With DFT-r2SCAN, we obtain for Ti₈Ta in I4/mmm a density of electronic states at εF of 1.47 per eV per atom.
Calculations on NiPtSi₂ in P2₁/m with DFT-r2SCAN yield a density of electronic states at εF of 0.34 per eV per atom.
Calculations on Ti6Pd5Al in Immm with DFT-r2SCAN yield a density of electronic states at εF of 0.78 per eV per atom.
Calculations on K₂MgBr₆ in C2/m with r2SCAN+rVV10 yield a density of electronic states at εF of 0.11 per eV per atom.
With DFT-r2SCAN, we obtain for Y₄Mg₃ in I4/mmm a density of electronic states at εF of 0.64 per eV per atom.
Calculations on Ta₂W₃ in P4/mmm with DFT-r2SCAN yield a density of electronic states at εF of 0.52 per eV per atom.
Calculations on MnNiCu₂ in P4/mmm with DFT-r2SCAN yield a density of electronic states at εF of 0.24 per eV per atom.
Calculations on Ti₃Nb₂Mn in P2₁/m with DFT-r2SCAN yield a density of electronic states at εF of 1.08 per eV per atom.
With DFT-r2SCAN, we obtain for Y3ScPd2 in Immm a density of electronic states at εF of 1.25 per eV per atom.
With DFT-r2SCAN, we obtain for La₄RuCu in C2/c a density of electronic states at εF of 1.05 per eV per atom.
Calculations on ZrTaIr₂ in Pmma with DFT-r2SCAN yield a density of electronic states at εF of 0.61 per eV per atom.
Calculations on V₅MoRu₂ in I4/mmm with DFT-r2SCAN yield a density of electronic states at εF of 0.68 per eV per atom.
With DFT-r2SCAN, we obtain for Zr₅Sn₄ in P6₃/mcm a density of electronic states at εF of 0.48 per eV per atom.
Calculations on Tl12PoS5 in C2/m with r2SCAN+rVV10 yield a density of electronic states at εF of 0.045 per eV per atom.
Calculations on Ba₅LaPd₄ in C2/m with DFT-r2SCAN yield a density of electronic states at εF of 0.54 per eV per atom.
With DFT-r2SCAN, we obtain for Ti₄Nb₄Ir in I4/mmm a density of electronic states at εF of 1.39 per eV per atom.
With DFT-r2SCAN, we obtain for Y₇Ag₃ in P6₃mc a density of electronic states at εF of 0.85 per eV per atom.
Calculations on Mn₃FeSi₄ in R3 with DFT-r2SCAN yield a density of electronic states at εF of 0.29 per eV per atom.
Calculations on Cu₂SbTe in P6̄m2 with DFT-r2SCAN yield a density of electronic states at εF of 0.43 per eV per atom.
Calculations on Sc₃Ni₂Ru in P4/mmm with DFT-r2SCAN yield a density of electronic states at εF of 0.59 per eV per atom.
Calculations on VMn₂CoIr₂Ga₂ in P4̄m2 with DFT-r2SCAN yield a density of electronic states at εF of 0.44 per eV per atom.
With DFT-r2SCAN, we obtain for NiPdCuAl in I-4m2 a density of electronic states at εF of 0.26 per eV per atom.
With DFT-r2SCAN, we obtain for ScMg₃Cu₈ in P3m1 a density of electronic states at εF of 0.58 per eV per atom.
With DFT-r2SCAN, we obtain for LaIn5 in Immm a density of electronic states at εF of 0.44 per eV per atom.
With DFT-r2SCAN, we obtain for Sc₃Ga₄ in I4/mmm a density of electronic states at εF of 0.60 per eV per atom.
Calculations on BaNi₂Ge₂ in C2/m with DFT-r2SCAN yield a density of electronic states at εF of 0.37 per eV per atom.
With DFT-r2SCAN, we obtain for ScCoSn in P6̄2m a density of electronic states at εF of 0.40 per eV per atom.
Calculations on DyCrB₄ in Pbam with DFT-r2SCAN yield a density of electronic states at εF of 0.040 per eV per atom.
With DFT-r2SCAN, we obtain for Ca2PtZn5 in Cmcm a density of electronic states at εF of 0.43 per eV per atom.
Calculations on Mg4Ru5P2 in Pbam with DFT-r2SCAN yield a density of electronic states at εF of 0.49 per eV per atom.
Calculations on Sr2Ag3In4Ge in P-4m2 with DFT-r2SCAN yield a density of electronic states at εF of 0.40 per eV per atom.
Calculations on Ca₁₂MgCu₅ in Immm with DFT-r2SCAN yield a density of electronic states at εF of 0.82 per eV per atom.